rhombohedral Si<sub>7</sub>CGe<sub>6</sub> in R3, rhombohedral, neutral oxygen at an interstitial site (O<sub>i</sub>), 28-atom supercell, referenced to the pure elements
functional: SOGGA
remark: doubtful: it includes the strain energy of another functional's geometry
ΔE<sub>f</sub>: -2.17 eV

Cs2WClBr5 in I4mm, neutral tungsten antisite on the bromine site (site 1 of 2), 36-atom supercell
functional: r²SCAN+SOC
density of states within about 0.4 eV of the Fermi energy: 0.539 states/eV per atom